Simulation summary

1. α-Al2O3 (R-3c), Ca-for-Al substitution next to a Ge-for-Al substitution (Ca_Al–Ge_Al), charge +1, spin 1/2, about C1 symmetry, nucleus: O with 3 Al at 1.86 to 1.94 Å, 1 O at 2.12 Å and 1 Ca at 2.14 Å, 2.12 Å from the atom with the most spin: PBEsol on HSE06 geometries isotropic ¹⁷O hyperfine coupling a -47.3 MHz, axial ¹⁷O hyperfine coupling b (A∥ = a + 2b) -59.2 MHz, quadrupole coupling eQVzz/h of ¹⁷O -4.84 MHz, net spin on the atom (in its Voronoi cell) 0.366 electrons
2. amorphous Si2N2O with surface concentrations [NH2] = 1.7 nm⁻², [OH] = 3.4 nm⁻² and [NH] = 3.4 nm⁻², etch step (*NH)(*O)Si(OH)2 + H2O(g) → (*O)Si(OH)3 + *NH2 (H2O breaking the Si-N back bond, with a neighbouring group of the surface as the proton's relay; once the site has reacted with 1 H2O), at the Si that starts bonded to O at 1.62, O at 1.63, O at 1.66 and N at 1.71 Å, whose 1.71 Å bond breaks, 1.18 nm² cell: r2SCAN+rVV10 (remark: its edge-sharing tetrahedra may be unusually reactive; one patch of a glass that a learned potential made; one site of one small amorphous model; the surface is metastable, as it has a lower form) length of the new Si-O bond in the product 1.65 Å, length of the new N-H bond in the product (shorter of two) 1.01 Å, length of the new N-H bond in the product (longer of two) 1.01 Å
3. the gas-phase dissociative ionization e⁻ + TiCp(OMe) → Ti(OMe) + Cp⁺ + 2 e⁻: CCSD(T)//ωB97X-D3(BJ) (remark: not checked against measurements; a ground state's spin is unsure) thermochemical threshold energy at 0 K 13.29 eV
4. a shorted capacitor of wurtzite AlN (0001) between Ti-ended TiN(111) electrodes, 8 cation planes thick, rock-salt TiN strained to fit the film, abrupt single-domain model, with 1/3 N added for each outermost cation at its top interface, polarized toward the top interface: TASK on r2SCAN+rVV10 geometries (remark: not checked against measurements) out-of-plane electric field in the film (negative if it opposes the polarization) 5.8 MV/cm
5. Ti(0001) surface, no adsorbates or surface termination groups, reaction SiH2Cl2 → SiH2Cl* + Cl* (dissociative adsorption), 1.19 nm² cell: r2SCAN+rVV10 (remark: not checked against measurements; other bonds change too; r2SCAN+rVV10's magnetism here may be an artefact) reaction energy (from the separated reactants to the product) -5.41 eV
6. unpassivated Ge(100) reconstructed into asymmetric dimers with p(2×2) periodicity, band of the Ge-O stretch of O bonded to Ge and Mo (one mode per cell) at the reacting site after the step MoO2Cl* → MoO2* + Cl* (earlier: MoO2Cl2 dissociates at its bond to Cl), 1.3 nm² cell: rev-vdW-DF2 (remark: not checked against measurements; the product may have lower forms) infrared intensity (per cell, field normal to the surface) 8.5 km/mol
7. hydroxylated monoclinic HfO2(-111), with 2.3 terminal OH and 2.3 bridging OH per nm², surface Hf atom (bonded to 7 O; 1.5 Å below the adsorbate-free surface's top heavy atom) beside intact adsorbed Ti(OMe)4, coverage 0.76 per nm²: HSE06 ΔSCF on r2SCAN+rVV10 geometries (remark: its lab check passed, but had no case like this; its calibration, in a metal, may not carry over; a bond of the surface opens; less sure for a transition metal in a compound) core-level Hf 4f7/2 binding energy (from the vacuum level of the adsorbate-free surface, calibrated to one measured line) 21.17 eV
8. aqueous-phase Hf–O bond scission by HF + H3O⁺ in the HfO2 model cluster Hf(OH)F2-OHf(OH)3, 3 further explicit waters, etchant at 1 mol/L, its parts already together, an alternative to the lowest path found, a path on which the metal first binds the new group: ωB97M-V/SMD//B3LYP-D4 (remark: this method missed its lab check; a structure keeps a stray imaginary mode; the metal has fewer neighbors than in many solids, so may react far more easily than its film; the metal may hold too few waters; ωB97M-V's barriers on metals are below measured ones; forms with a further bridge, which can be much lower, were left out) Gibbs energy barrier at 25 °C (largest rise from the reactants or any minimum reached first) 65.1 kJ/mol
9. Pd2Si (P-62m), Fe2P-type structure, in tension along [10-10], other stresses relaxed: r²SCAN (remark: past the first instability in r2SCAN) stiffness of the softest long-wavelength acoustic wave (at 5% tensile strain) 11.6 GPa, stiffness of the softest long-wavelength acoustic wave (at 7.5% tensile strain) 3.8 GPa, stiffness of the softest long-wavelength acoustic wave (at 12.5% tensile strain) -1.3 GPa, stiffness of the softest long-wavelength acoustic wave (at 20% tensile strain) -60.8 GPa, stiffness of the softest long-wavelength acoustic wave (at 30% tensile strain) -305.1 GPa, stiffness of the softest long-wavelength acoustic wave (at 47.5% tensile strain) -63.2 GPa
10. crystalline InGaZnO4 (R3m) at a substitutional Re doping level of 1.4×10²¹/cm³ (Ga-site fraction 11.1%), crystal with Ga and Zn in separate layers, periodic array of neutral dopants, at the undoped r2SCAN lattice, site symmetry m, no spin-orbit coupling: LAK on r2SCAN geometries (remark: not checked against measurements; another form is close in energy, and other methods may prefer it; the conduction band edge is ill-defined) shift on doping of the lowest level into which the conduction band edge splits (majority spin) -0.799 eV, spectral weight of the lowest level into which the conduction band edge splits (majority spin) 25 %, shift on doping of the second-lowest level into which the conduction band edge splits (majority spin) 0.270 eV, spectral weight of the second-lowest level into which the conduction band edge splits (majority spin) 73 %
11. Al (Fm-3m), solute element Ag at the (111)-oriented free surface, unreconstructed, with the B step (close-packed, with a triangular microfacet), on the vicinal (332) surface with terraces 13.1 Å wide, one Ag per 8.5 Å of step, relative to Ag in place of a top-layer Al atom in the terrace's middle: r2SCAN+rVV10 on rescaled PBEsol geometries (remark: not checked against measurements; sensitive to the k-mesh) site energy (in place of a step-edge Al atom) -0.25 eV, site energy (in place of a top-layer Al atom at the step's foot) 0.07 eV, site energy (attached to the step as an adatom, with the extra Al atom at the bulk's energy) 0.04 eV, site energy (as an adatom on the terrace, with the extra Al atom at the bulk's energy) 0.82 eV
12. gas-phase dissociative ionization e⁻ + SiMe3(iBu) → SiMe3⁺ + iBu + 2 e⁻: CCSD(T)//ωB97X-D3(BJ) (remark: not checked against measurements) thermochemical threshold energy at 0 K 10.07 eV
13. zinc-blende SiGe (F-43m), P-for-Ge substitution next to a Ge vacancy defect (P_Ge–Vac_Ge), an ordered alloy, net spin 1 μB at charge 0 and 0 μB at charge -1: DD-r2SCAN (remark: the same atoms are lower as another defect; it has rearranged away from the named sites; a lower electronic state was found; such values missed their lab check) relaxation energy (charge -1, from the geometry of charge 0) 0.21 eV
14. am-InGaZnO4, O atom (neighbours Ga at 1.86 Å (which has 5 O), Ga at 2.01 Å (5 O), In at 2.11 Å (5 O); H at 2.21 Å; 2.21 Å from the defect) at an O vacancy with one H 2.6 Å away (charge -1; as H on metal; the missing O was bonded to 1 In, 1 Ga and 1 Zn; the metals nearest to the vacant site are In at 1.5 Å, Ga at 1.6 Å, Ga at 2.6 Å, Ga at 3.5 Å and Ga at 3.6 Å): r²SCAN (remark: such values missed their lab check; a learned potential made the glass; the structure isn't a minimum in HSE06; metals trap two of the electrons, and in HSE06 such forms are almost never as stable as charge +1; the sign means little, as η is near 1) quadrupole coupling C_Q of ¹⁷O -2.85 MHz, field-gradient asymmetry η 0.94
15. MgZnSe2 (P-4m2), vanadium-for-Zn substitution, an ordered alloy, with the pure elements as reservoirs: rev-vdW-DF2 with HSE06 band edges (remark: not checked against measurements) formation energy with Fermi level in mid gap 1.03 eV, most stable charge with Fermi level in mid gap 1 e
16. Cl-terminated Si(100)-(2×1) (one Cl per dimer atom), one impact of a neutral 25 eV Ne atom, incident along the normal, on a line that passes 1.91 Å from Si 1.2 Å below the top and 0.14 Å from Si 2.5 Å below the top, slab at 0 K: r2SCAN molecular dynamics (remark: the slab is thin for this impact; one trajectory, not a mean) kinetic energy of the atoms that stay (at the run's end, after 414 fs) 4.23 eV, gain in potential energy (at the run's end, after 414 fs) 11.03 eV, energy carried off by the damping that stands for the surrounding solid (at the run's end, after 414 fs) 9.36 eV
17. CuZn (Pm-3m), in tension along [111], other stresses relaxed: r²SCAN (remark: past the first instability in r2SCAN) transverse strain (perpendicular to the load and to [1-10], at 20% tensile strain) -4.2 %
18. SrTiO3 in non-crystalline form, reaction Ti-O + HCl → Ti-Cl + H-O of one molecule with one Ti-O bond, at one 1.83 Å bond picked as typical, with the attacked Ti bonded to 5 O, and the leaving O to 2 Ti and 2 Sr at angles of 90°, 94° and 129° to the bond, before the molecule comes: r2SCAN+rVV10 (remark: a learned potential made the glass) Bader charge of the attacked Ti 2.18 e, Bader charge of the leaving O -1.27 e
19. ZrC (Fm-3m), Bi diffusion via vacancies, on Zr's site, paired with a vacancy of Zr: PBEsol on r2SCAN geometries (remark: not checked against measurements; an upper bound; a lower path may be missing; activation energies built on it missed their lab check) migration barrier (in all three dimensions) 6.33 eV, top of the highest hop in which the guest moves (above the lowest guest-vacancy pair) 5.02 eV
20. (101)-oriented α-cristobalite SiO2 with a single-silanol surface concentration of 4.9 × 10¹⁴ cm⁻², O atom (bonded to C and Ga; accepting 2 H bonds from O) of intact adsorbed GaMe2(OiPr), coverage 0.61 per nm²: HSE06 ΔSCF on r2SCAN+rVV10 geometries (remark: its lab check passed, but had no case like this) core-level O 1s binding energy (from the vacuum level of the adsorbate-free surface, calibrated to one measured line) 536.77 eV, core-level O 1s binding-energy shift (relative to the substrate's own line) -1.18 eV
21. a-Ga-Zn-O (cation ratio Ga:Zn = 1:2), O atom (bonded to 1 Ga and 3 Zn; 3.55 Å from the defect) at interstitial H (charge -1; as a hydroxyl; nearest metals Zn at 2.5 Å, Ga at 2.5 Å, Zn at 2.6 Å, Ga at 2.7 Å and Zn at 2.8 Å): r²SCAN (remark: not checked against measurements; a learned potential made the glass; it may ionize in a larger cell; metals trap two of the electrons, and in HSE06 such forms are almost never as stable as charge +1; without the cell's charged background, about 0.2 eV higher per unit of positive charge; with the core hole its sign may differ) initial-state O 1s binding-energy shift (relative to its element's mean in the defect-free film) -0.13 eV, initial-state O 1s binding-energy shift (relative to the same atom without the defect) 0.01 eV
22. hexagonal La2O3 (P-3m1), Co-for-La substitution (Co_La), net spin 5 μB at charge +1 and 4 μB at charge 0: r2SCAN + one-dimensional multiphonon theory with HSE06 coupling (remark: the host also self-traps holes; such values missed their lab check badly, and real capture can be far faster) direct multiphonon capture cross-section at 300 K (hole capture at charge 0) 5.7e-15 cm²
23. a-In-Zn-O (cation ratio In:Zn = 1:5), O atom (bonded to 2 In and 2 Zn; 2.84 Å from the defect) at an O vacancy (charge 0; the missing O was bonded to 2 In and 2 Zn; nearest metals In at 1.2 Å, Zn at 2.0 Å, In at 2.5 Å, Zn at 2.7 Å and Zn at 3.6 Å): LAK on r2SCAN geometries (remark: such values missed their lab check; a learned potential made the glass) quadrupole coupling C_Q of ¹⁷O -3.05 MHz
24. β-Si3N4, Pd-for-Si substitution (Pd_Si), charge 0, spin 1, about C1 symmetry, nucleus: N with 2 Si at 1.71 to 1.72 Å and 1 Pd at 1.88 Å, 1.88 Å from the atom with the most spin: DD-PBE0 on HSE06 geometries (remark: the ground state is unsure) isotropic ¹⁴N hyperfine coupling a 8.05 MHz, axial ¹⁴N hyperfine coupling b (A∥ = a + 2b) 6.45 MHz, quadrupole coupling eQVzz/h of ¹⁴N 2.51 MHz, net spin on the atom (in its Voronoi cell) 0.312 electrons
25. Pd(111) (clean surface), ordered monolayer of the carboxylic acid C11H5F17O2 (R-COOH → RCOO* + ½ H2, R = 1H,1H,2H,2H-perfluorodecyl), 2.54 molecules per nm², 1 per cell: rev-vdW-DF2 (remark: this kind of calculation missed its lab check; r2SCAN+rVV10's magnetism here may be an artefact; such tilts were far too large; without spin, though the layer may be magnetic) tilt of the tails from the surface normal 50 degrees
26. reaction CH3CH(CH2)CH3* → CH3C(CH2)CH3* + H* on Al-terminated θ-CuAl2(001) precovered with 2.7 (Cp) per nm², 1.83 nm² cell: optB88-vdW//rev-vdW-DF2 (remark: the same calculation in rev-vdW-DF2 missed its lab check on clean surfaces' barriers; the layer rearranges into a higher form than its reference, and a lower one may exist; it binds differently on the clean surface; the clean surface's cell may differ in width) energy of the transition state less that on the clean surface, both relative to the gas 1.09 eV
27. zinc-blende GaAs (F-43m), B on Ga's site next to interstitial H, charge 0, spin 1/2, about C3v symmetry, nucleus: As with 1 H at 2.02 Å and 3 Ga at 2.42 to 2.43 Å, with the most spin: PBEsol on HSE06 geometries (remark: the isotropic part lacks core polarization; in a test radical the isotropic part was over 25% off the all-electron value) isotropic ⁷⁵As hyperfine coupling a 184 MHz, axial ⁷⁵As hyperfine coupling b (A∥ = a + 2b) 175 MHz
28. F diffusion into the Si-terminated IrSi(011) surface, axes b < a < c, 1.3 F atoms/nm², from its most stable site on the surface to that up to 2.15 Å deep: r2SCAN+rVV10 + harmonic transition-state theory on rescaled rev-vdW-DF2 geometries and vibrations (remark: not checked against measurements; the saddle leads to a state with a displaced host atom) log10 of the rate constant in s⁻¹ (200 °C) -51.1, log10 of the rate constant in s⁻¹ (300 °C) -40.0, log10 of the rate constant in s⁻¹ (400 °C) -32.2
29. gaseous VHEt3, name: triethylhydridovanadium: binary-encounter-Bethe (BEB) theory on G0W0 levels//ωB97X-D3(BJ) (remark: not checked against measurements) total electron-impact ionization cross section at 50 eV 22.8 Å², total electron-impact ionization cross section at 70 eV 23.9 Å², total electron-impact ionization cross section at 100 eV 23.1 Å², total electron-impact ionization cross section at 200 eV 18.3 Å², total electron-impact ionization cross section at 500 eV 10.7 Å², total electron-impact ionization cross section at 1000 eV 6.47 Å²
30. a-SiO2 between two Mo(110) contacts (1.8 extra O/nm²), O atom (bonded to 1 Si at 1.57 Å and 1 Mg at 1.84 Å with an angle of 123°; bonded to the added Mg; 4.6 Å into the amorphous SiO2 from the electrode's outer plane) at Mg on Si's site (3.2 Å into the amorphous SiO2 from the electrode's outer plane) in a stack: r2SCAN ΔSCF (remark: atoms' shifts narrowly missed their lab check; one small model of the interface; the stack has a lower, rebuilt form; includes a wider rearrangement of the stack; the shift's zero is unsure by a few tenths of an eV) core-level O 1s binding-energy shift (relative to the mean line 3 to 5.5 Å from the metal in the amorphous SiO2 without the defect) -1.83 eV
31. a-In-Ga-O (cation ratio In:Ga = 1:2), O atom (bonded to 1 In and 2 Ga; 2.85 Å from the defect) at interstitial H (charge -1; as H on metal; nearest metals Ga at 1.5 Å, Ga at 2.8 Å, Ga at 3.0 Å, Ga at 3.3 Å and In at 3.4 Å): HSE06 on r2SCAN geometries (remark: such values missed their lab check; a learned potential made the glass; usually not the lowest form at this charge) quadrupole coupling C_Q of ¹⁷O 5.16 MHz
32. (CH3)2NNH2 adsorbed on C2H5-precovered Ru(0001) with 4.9 C2H5 per nm², 1.02 nm² cell: optB88-vdW//rev-vdW-DF2 (remark: the same calculation in rev-vdW-DF2 missed its lab check on clean surfaces; the layer has a lower arrangement that the search missed; the search may have missed a lower arrangement of the layer) adsorption energy (negative if bound) -1.00 eV, change in adsorption energy from the clean surface (positive if weaker) 0.80 eV